Calculated properties

Within DFT (r2SCAN), NaTh₂Ga₂Ge₂N₂ [P-3m1] is found to have an incompressibility of 49 GPa.
Within DFT (r2SCAN), K₃VO₃(O₂) [Cm] is found to have a ΔEf of -2.0 eV atom⁻¹.
Within DFT (r2SCAN), LaAlSi₂ [P-3m1] is found to have an incompressibility of 79 GPa.
Sr2Pt6Si [R-3m] was studied in DFT (r2SCAN), where its net magnetization equals 0.0 μ_B/atom.
Within r2SCAN+U, MnPt2O6 [Pnnm] is found to have a calculated VBM–CBM gap of 0.2 eV.
ordered K₀.₅Na₀.₅C [Pnma] was studied in DFT (r2SCAN), where its ΔEf equals 0.1 eV atom⁻¹.
Within DFT (r2SCAN), a neutral v(O) center in BaAg₃ZnTa₃O₁₂ [R-3] (O-rich limit) is found to have a defect formation enthalpy ΔHf of 1.2 eV.
Within DFT (r2SCAN), Ba₇Sr₆Hg(O₂)₁₄(032) surface [P-1] is found to have a γ_surf of 0.3 J/m2.